DFT results

Q: What does PBEsol give for Sb substituting for Se (site 1 of 3) in Be2ZnSe3 (Cc) (1 in 18) (remark: doubtful: the moment doesn't fit the electron count, so bands are partly filled on this k-mesh)?
A: The total spin magnetic moment of the cell is 0.889 μ_B and the maximum site-projected spin moment is 0.180 μ_B.

Task: estimate the WC result for GaAl$_{7}$N$_{7}$As (Pm).
Answer: calculated energy gap between occupied and unoccupied states 0.000 eV